Calculated properties

formula & symmetry & system & theory & remark & result \\
\hline
orthorhombic La$_{2}$SeS$_{2}$ & Cmc2$_{1}$ & - & r²SCAN+rVV10 & - & electron effective mass m* 0.46 mₑ \\
hexagonal Ti-Pd-Zn compound TiPdZn & P6$_{3}$/mmc & - & r2SCAN meta-GGA & - & ε′(633 nm) -7.6; Im(ε) at 633 nm 29 \\
orthorhombic Sc-Mg-Ag compound ScMg$_{3}$Ag & Pnma & - & r2SCAN meta-GGA & - & mean atomic volume 21 Å3/atom \\
tetragonal La-Sc-Au compound LaScAu$_{2}$ & P4/mmm & - & r2SCAN meta-GGA & - & ρ × λ (worst axis) 23.4 ×10⁻¹⁶ Ω m² \\
trigonal HfZr$_{3}$Ge$_{2}$C$_{2}$ & P3m1 & - & r2SCAN meta-GGA & - & formation enthalpy -0.9 eV/atom \\
BaAu2InSe4 & I222 & - & r²SCAN+rVV10 & - & bulk modulus B 41 GPa \\
trigonal cesium calcium tin chloride Cs$_{3}$Ca$_{2}$SnCl$_{9}$ & P$\bar{3}$m1 & - & r²SCAN+rVV10 & - & splitting of the top two valence bands 1.39 eV \\
orthorhombic hafnium antimonide HfSb & Cmcm & 121Sb Mössbauer resonance & r2SCAN meta-GGA & - & average isomer shift relative to InSb 1.20 mm/s \\
rhombohedral Sc-Au-Al compound Sc$_{4}$Au$_{3}$Al & R$\bar{3}$m & - & r2SCAN meta-GGA & - & mean Bader atomic volume of scandium 11.3 Å3; mean Bader atomic volume of gold 29.7 Å3; mean Bader atomic volume of aluminum 21.1 Å3 \\
tetragonal Sr-Pd-Al-Sn compound SrPd$_{2}$AlSn & P4/nmm & - & r2SCAN meta-GGA & - & ε′(633 nm) -8.8; Im(ε) at 633 nm 7.6 \\
RbNpS2 & P63/mmc & - & r²SCAN+rVV10 & - & energy above the ground-state hull 0.0 meV per atom; atomization energy per atom 4.90 eV/atom; density ρ 5.61 g/cm3; heat of formation with spin-orbit effects included -1.874 eV/atom \\
monoclinic barium titanium vanadium oxide Ba$_{3}$Ti$_{2}$VO$_{9}$ & C2/m & - & HSE06 hybrid DFT & - & computed electronic band gap 2.3 eV \\
monoclinic ordered CdBr$_{1.5}$Cl$_{0.5}$ & Pm & - & r²SCAN+rVV10 shifted to the HSE06 gap & - & n(0) 1.96; high-frequency dielectric constant 3.82; n(589 nm) 2.00; zero-frequency electronic birefringence Δn(0) 0.032; double refraction for 589 nm light 0.034; Abbe value 28 \\
monoclinic lithium uranium titanium sulfide Li$_{2}$UTi$_{2}$S$_{6}$ & C2/m & - & r2SCAN meta-GGA & - & formation enthalpy -1.6 eV/atom \\
monoclinic In-Bi compound In$_{3}$Bi$_{2}$ & C2/c & - & r²SCAN+rVV10 & - & mean atomic volume 31 Å3/atom \\
triclinic cesium mercury zinc chloride Cs$_{2}$HgZn$_{2}$Cl$_{6}$ & P$\bar{1}$ & - & r²SCAN+rVV10 & - & d$_{NN}$(Zn–Cl) 2.21 angstrom; d$_{NN}$(Cs–Cl) 3.44 angstrom; d$_{NN}$(Hg–Cl) 3.48 angstrom \\
tetragonal scandium copper carbide Sc$_{8}$CuC$_{4}$ & I4/m & - & r2SCAN meta-GGA & - & reflectance at 450 nm 35 %; reflectance at 550 nm 35 %; reflectance at 633 nm 38 %; reflectance at 650 nm 38 % \\
tetragonal LiAgSO$_{4}$ & I$\bar{4}$ & - & r²SCAN shifted to the HSE06 gap & - & n(0) 1.59; high-frequency dielectric constant 2.54; n(589 nm) 1.61; zero-frequency electronic birefringence Δn(0) 0.002; double refraction for 589 nm light 0.002; Abbe value 68 \\
tetragonal scandium magnesium germanide Sc$_{2}$MgGe$_{2}$ & P4/mbm & - & r2SCAN meta-GGA & metallic, and in good metals electrons carry most of the heat & electronic contribution to the thermal conductivity at 300 K (Wiedemann–Franz law) 24 W/(m·K); bulk/shear modulus ratio 1.28; speed of longitudinal sound waves 6.29 km s⁻¹; transverse sound velocity 3.89 km s⁻¹; mean acoustic wave velocity 4.29 km s⁻¹; T$_{D}$ 476 K; theoretical minimum κ$_{L}$ 1.1 W/(m·K) \\
monoclinic Co$_{2}$(AsO$_{4}$)Cl & P2$_{1}$/m & - & r²SCAN+U & - & computed slope of the minimum direct gap vs. ln(V/V$_{0}$) 1.87 eV; relative change in magnetic moment per unit volumetric strain, (dM/M)/(dV/V) 0.05; bulk modulus 82.4 GPa \\
trigonal strontium nickel iron oxide Sr$_{3}$NiFe$_{2}$O$_{9}$ & P$\bar{3}$m1 & - & HSE06 hybrid DFT & - & largest absolute integrated magnetization in any Fe atomic sphere 3.21 μB; largest absolute integrated magnetization in any Ni atomic sphere 1.29 μB \\
monoclinic cesium potassium technetium oxide Cs$_{3}$K$_{2}$TcO$_{6}$ & C2/m & - & r²SCAN + spin-orbit coupling & - & band gap E$_{g}$ including spin-orbit coupling (r2SCAN) 1.88 eV \\
Ba2Pt2In & C2/c & - & r2SCAN meta-GGA & - & 5p-projected electron count per In site in the occupied bands 2.5; band center ε_5p − E$_{F}$ of occupied In states -2.27 eV \\
tetragonal Sc-Au-Al compound Sc$_{5}$AuAl$_{4}$ & P4/mmm & - & r2SCAN meta-GGA & - & mean atomic volume 19 Å3/atom \\